Computed values

Q: What does LDA give for Cu1 Rh1 (P3m1, #156)?
A: The average volume per atom is 12 Å^3/atom.

Task: estimate the GGA-PBEsol result for breithauptite (NiSb).
Answer: elastic stiffness constant C13 89.38 GPa, elastic stiffness constant C33 203.0 GPa, elastic stiffness constant C44 70.66 GPa, Poisson's ratio (Hill) 0.308, v_L (polycrystal) 4.801 km s⁻¹ and aggregate shear-wave velocity V_S 2.530 km s⁻¹

Task: estimate the PBEsol on HSE06 bands + spin-orbit coupling result for GaAlN2 (R-3m) (+0.8% uniaxial strain along [0001]).
Answer: spherically averaged electron mobility μ_n (300 K) 539.2 cm²/Vs, μ_e along the stress axis at 300 K 601.6 cm²/Vs, mean transverse electron mobility (⊥ to the loading axis, 300 K) 508.1 cm²/Vs, directionally averaged hole mobility at 300 K 37.24 cm²/Vs, hole mobility along the stress direction at 300 K 14.75 cm²/Vs and mean transverse hole mobility μ_h (⊥ loading axis, T = 300 K) 48.48 cm²/Vs
In experiments on Al0.5Ga0.5N (alloy, P63mc), the electron mobility is 74 cm²/(V s) (film, 4.4e+18 carriers per cm³, n-type, Si-In co-doped). In experiments on Al0.5Ga0.5N (alloy, wurtzite, P63mc), the hole mobility is 2.7 cm²/(V s) (film, 2.2e+17 carriers per cm³, p-type, Mg-doped, on AlN/sapphire template).

Task: estimate the GW (G0W0@PBE) result for half-Heusler TiNiGe (F-43m, #216) (at 12 GPa).
Answer: calculated VBM–CBM gap 1.0 eV

Q: What does GGA-PBE give for antifluorite Rb2Te (remark: doubtful)?
A: The hole eff. mass (directional harmonic avg.) is 2.393 m_e.

Task: estimate the PET-OMat-S (machine-learned potential) result for cubic SrF2 (Fm-3m) (-0.8% biaxial strain in the (001) plane).
Answer: strain-induced change in total energy 0.860 meV/atom and mean in-plane stress (negative in compression) -1.029 GPa

Task: estimate the GGA-PBE result for Ag3 Cu1 I4 (P-43m, #215).
Answer: average electron effective mass 0.17 m_e

Task: estimate the GGA-PBEsol result for cubic Mg2Ge (in the unit cell of Mg2Si) (remark: without LO-TO splitting).
Answer: highest phonon wavenumber at q = 0 (without LO–TO splitting) 260 cm-1